- NiMn₃Sb₂ [P4/nmm]: r2SCAN (remark: the magnetic order is undecided) site magnetic moment (max.) 4.11 Bohr magnetons, spontaneous magnetization 0.41 T, abs((N_↑ − N_↓)/(N_↑ + N_↓)) at E_F 39 %, FM stabilisation energy against the most favourable competing order -49 meV per magnetic atom
- BeNi₂Ta [Fm-3m]: r²SCAN+rVV10 volume 12 Å³ per atom
- Ni₅Mg₂B₄ [Fmmm]: r2SCAN formation energy from the elements -0.2 eV per atom
- high-temperature InLi₃Br₆: HSE06 calculated band gap E_g 3.5 eV
- kuramite SnCu₃S₄: r2SCAN formation energy from the elements -0.4 eV per atom
- SnCeCl₆ [P-31c]: HSE06 calculated band gap E_g 1.3 eV
- ZnKN [P4/nmm]: r²SCAN+rVV10 density 4.32 g/cc, energy relative to competing phases 146 meV/atom, cohesive energy (E_coh) 2.48 eV per atom
- TiCo₂Cl₇ [P2/c]: r²SCAN+U+rVV10 density 2.68 g/cc, energy relative to competing phases 38 meV/atom
- MnScGe [P-62m]: PBE density 5.81 g/cc, energy relative to competing phases 3 meV/atom, cohesive energy (E_coh) 4.47 eV per atom, density of states at the Fermi energy 0.54 per eV per atom
- CdTiB₂O₆ [R-3]: r2SCAN density 4.57 g/cc, cohesive energy (E_coh) 6.10 eV per atom
- MgCuAs [P4/nmm]: r2SCAN density 5.50 g/cc, energy relative to competing phases 22 meV/atom, cohesive energy (E_coh) 3.25 eV per atom
- BeTiBN [P-3m1]: r2SCAN density 4.26 g/cc, energy relative to competing phases 87 meV/atom, cohesive energy (E_coh) 6.07 eV per atom, density of states at the Fermi energy 0.20 per eV per atom